DFT results

amorphous InGaZnO4 surface with OH at an areal density of 6.9 nm⁻², Ga atom (bonded to 3 C, and to O of the surface) of intact adsorbed GaMe3, surface concentration Γ = 0.86 nm⁻² by HSE06 ΔSCF on r2SCAN+rVV10 geometries (remark: not checked against measurements; one small patch, and a learned potential made the glass; the surface is metastable, as it has a lower form; at best metastable, as a reacted form is lower) -> Ga 2p3/2 binding energy minus that of Ga bonded to 3 C in gaseous trimethylgallium -2.06 eV
hydroxyl-covered β-Ga2O3(010) slab with 5.8 terminal and 5.8 bridging OH per nm² of surface, surface Ga atom (bonded to 4 O; 1.6 Å below the surface's top heavy atom; one of 4 alike) by r2SCAN ΔSCF on r2SCAN+rVV10 geometries (remark: its lab check passed, but had no case like this) -> ΔE_B(Ga 2p3/2) relative to the substrate line 0.03 eV, Ga 2p3/2 initial-state shift vs. the substrate line -0.12 eV, core-hole screening contribution to the Ga 2p3/2 BE shift relative to the substrate signal 0.15 eV
clean GaN(10-10) surface, surface Ga atom (bonded to 4 N, and to Hf of the adsorbate; 1.2 Å below the adsorbate-free surface's top heavy atom) beside the adsorbed product of the step HfCl4 → HfCl3* + Cl*, surface concentration Γ = 1.01 nm⁻² by r2SCAN ΔSCF on r2SCAN+rVV10 geometries (remark: its lab check passed, but had no case like this; the product may have lower forms) -> ΔE_B(Ga 2p3/2) relative to the substrate line 0.51 eV, Ga 2p3/2 initial-state shift vs. the substrate line 0.64 eV, core-hole screening contribution to the Ga 2p3/2 BE shift relative to the substrate signal -0.13 eV